Computed values

harmonic transition-state theory on RPBE//rev-vdW-DF2 run on loss of one H atom from adsorbed CCOH to the Rh(211) surface, leaving CCO* and H* finished: log10 of the forward rate constant in s⁻¹ (200 °C) = 2.1, log10 of the forward rate constant in s⁻¹ (300 °C) = 4.1, log10 of the forward rate constant in s⁻¹ (400 °C) = 5.5, log10 of the backward rate constant in s⁻¹ (300 °C, per site at unit coverages) = 0.8
rev-vdW-DF2 run on pseudomorphic Pt/Rh(100) (remark: the same calculation in r2SCAN+rVV10 missed its lab check on wetting; the program warned about an electronic state) finished: binding energy per atom of the first monolayer against free atoms (positive if bound) = 6.27 eV
HISS run on V_O near the a-Al2O3/a-InGaZnO4 interface, 0.2 Å into the amorphous InGaZnO4 from interface 1, at a site bonded to 1 Al + 1 Ga + 1 Zn (remark: one site in one model; shallow levels aren't counted; a lower structure may be missing) finished: stable charge with the Fermi level at the VBM of amorphous InGaZnO4 = 2 e, stable charge with the Fermi level at the CBM of amorphous InGaZnO4 = 0.00 e
HSE06 run on diamond-cubic germanium (#227), substitutional molybdenum dopant, net spin 2 μB at charge 0 and 1 μB at charge -1 (remark: the spin is unsure; such energies were too low in their lab check) finished: vertical photoionization energy (electron release from charge -1) = 0.14 eV, vertical emission energy if radiative (hole capture at charge -1) = 0.65 eV, vertical photoionization energy (hole release from charge 0) = 0.78 eV
HSE06 run on wurtzite GaN with Sc on 25% of the cation sites, with the dopants filling whole columns along c, stress-free, Ga36Sc12N48 cell (remark: not checked against measurements) finished: longitudinal sound speed along c at open circuit = 7.55 km/s
rev-vdW-DF2 with HSE06 band edges run on YAl3N4 (Cm), La on Al's site, an ordered alloy, on the 2a site with 4 N neighbours at a mean 1.96 Å, with the pure elements as reservoirs (remark: not converged with the cell's size; not checked against measurements) finished: formation energy with Fermi level in mid gap = 0.76 eV, most stable charge with Fermi level in mid gap = 0.00 e
r2SCAN run on hafnium(IV) silicate (#141), vacant hafnium site, net spin 0 μB at charge 0 and 1 μB at charge -1 (remark: one charge is never the lowest (negative U); such values missed their lab check) finished: relaxation energy (charge -1, from the geometry of charge 0) = 4.08 eV
a mean-field microkinetic model on r²SCAN+rVV10//rev-vdW-DF2 (worse than guessing on published processes) run on thermal ALD of RuSi on Ru/Si-terminated CsCl-type RuSi(110) from Ru(dmbd)(CO)3, then SiCl4, then H2, doses: 10 Pa for 2 s then 100 Pa for 10 s then 100 Pa for 10 s, with 5 s purges, dmbd: 2,3-dimethylbutadiene (remark: this model missed its lab check; growth from the precursor alone may be false; the model has no sink for the precursor's carbon, so any that stays limits growth; some by-products' volatility is assumed; no growth of RuSi, with solid C favoured; that may be false, as this functional puts deposition too far uphill) finished: net Ru growth per cycle (200 °C) = 0.00 atoms/nm², net Si growth per cycle (200 °C) = 0.00 atoms/nm², net Ru growth per cycle (300 °C) = 0.035 atoms/nm², net Si growth per cycle (300 °C) = 0.053 atoms/nm²
ωB97M-V//ωB97X-D3(BJ) run on loss of H⁺ from gas-phase AlH3(OH2)⁺ leaving neutral AlH2(OH2) (remark: not checked against measurements) finished: dissociation energy at 0 K = 8.22 eV
r2SCAN run on low-density a-InGaZnO4 model with ρ = 5.24 g·cm⁻³, O atom (bonded to 1 In, 1 Ga and 2 Zn; 3.68 Å from the defect) at interstitial H (charge -1; as a hydroxyl; nearest metals Zn at 2.5 Å, Ga at 2.7 Å, In at 2.9 Å, Ga at 3.3 Å and Ga at 3.6 Å) (remark: such values missed their lab check; a learned potential made the glass; metals trap two of the electrons, and in HSE06 such forms are almost never as stable as charge +1; includes a lasting rearrangement of the glass) finished: quadrupole coupling C_Q of ¹⁷O = 3.08 MHz, field-gradient asymmetry η = 0.29
HSE06-D3(BJ)//r²SCAN+rVV10 run on SiO2(101) (α-cristobalite) with a trimethylsilyl (TMS) coverage of 2.4 nm⁻², bound through O, and an OH coverage of 2.4 nm⁻², etch step (*O)Si(CH3)3 + HCl(g) → *OH + SiCl(CH3)3(g) (HCl breaking the last Si-O back bond), 1.63 nm² cell (remark: r2SCAN+rVV10 missed its lab check on barriers) finished: activation barrier (from the adsorbed state) = 1.77 eV, transition-state energy (relative to the separated reactants) = 1.28 eV, reverse barrier (from the adsorbed products) = 1.79 eV
scalar-relativistic PBE0 run on neutral Cl atom interacting with a neutral Re atom in vacuum, lowest electronic state found, head-on collision, by centre-of-mass energy (remark: not checked against measurements; lacks spin-orbit coupling, which matters here) finished: distance of closest approach (at 1 eV) = 1.726 Å, distance of closest approach (at 3 eV) = 1.662 Å, distance of closest approach (at 10 eV) = 1.520 Å, distance of closest approach (at 30 eV) = 1.318 Å, distance of closest approach (at 100 eV) = 1.060 Å